First-principles data

Within r²SCAN, the (110) facet of gahnite (Al<sub>2</sub>ZnO<sub>4</sub>) (top layer half a plane of Al, then O, from the bulk band edges) is found to have an ionization potential of 6.62 eV.
Within HSE06, the (101) surface of Sr3Ga2O6 (I4/mmm) (ending in GaO over O, from the bulk band edges) is found to have an ionization potential of 5.47 eV.